First-principles data

C on N's site with added H near the interface of Si3N4 on the polar faces of GaN (1.4 Å into the GaN from interface 1, the Ga face, (0001), of GaN against Si3N4) was studied in HISS (remark: one site in one model; its depth differs with its charge; not checked against measurements), where its binding energy (positive if bound) relative to a free H atom (charge 0 before and after) equals 4.51 eV, its binding energy (positive if bound) relative to a free H atom (Fermi level at the VBM of GaN) equals 3.89 eV, its binding energy (positive if bound) relative to a free H atom (Fermi level at mid-gap of GaN) equals 3.87 eV and its binding energy (positive if bound) relative to a free H atom (Fermi level at the CBM of GaN) equals 1.84 eV.
Within HISS, In_Si + H near the SiO2/Si(001) interface (model 3) (3.4 Å into the Si from interface 1) (remark: one site in one model; not checked against measurements) is found to have a binding energy (positive if bound) relative to a free H atom (charge 0 before and after) of 2.68 eV, a binding energy (positive if bound) relative to a free H atom (Fermi level at the VBM of Si) of 2.68 eV, a binding energy (positive if bound) relative to a free H atom (Fermi level at mid-gap of Si) of 2.16 eV and a binding energy (positive if bound) relative to a free H atom (Fermi level at the CBM of Si) of 1.46 eV.
a Si dangling bond (backed by three Si) with added H near the interface of SiO2 on Si0.75Ge0.25(001) strained to Si (0.8 Å into the Si0.75Ge0.25 from interface 2) was studied in r2SCAN (remark: one site in one model; a lower structure may be missing; the same calculation in HSE06 missed its lab check), where its binding energy (positive if bound) relative to a free H atom (charge 0 before and after) equals 3.38 eV, its binding energy (positive if bound) relative to a free H atom (Fermi level at the VBM of Si0.75Ge0.25) equals 3.38 eV, its binding energy (positive if bound) relative to a free H atom (Fermi level at mid-gap of Si0.75Ge0.25) equals 3.38 eV and its binding energy (positive if bound) relative to a free H atom (Fermi level at the CBM of Si0.75Ge0.25) equals 3.25 eV.